Simulation summary

formula & space group & case & functional & remark & result \\
\hline
(1 0 0) monoclinic Au₅Cu₄Ga₂ surface & #12 & 4.3 Å film & LDA & doubtful & N(E) within ~0.2 eV of EF 0.277 states/eV per atom \\
tetragonal Ba₂Ca₂PBiO & #107 & neutral vacant barium site (Va_Ba) (14-fold site), 35-atom cell & r2SCAN+D3(BJ)-ATM & doubtful: the moment doesn't fit the electron count, so bands are partly filled on this k-mesh & net spin magnetization integrated over the cell 1 μB; largest single-site spin moment (m_max) 0.284 μB \\
trigonal Na₂SrO₂ & #164 & - & HSE06 & - & calculated maximum gap around the Fermi energy 4.265 eV; calculated highest occupied to lowest unoccupied eigenvalue gap 4.265 eV \\
orthorhombic Cd₃Hg₂S₅ & #44 & - & PBEsol & doubtful: the gap is so narrow that the bands may be inverted & hole effective mass (harmonic mean over directions) 0.124 m_0 \\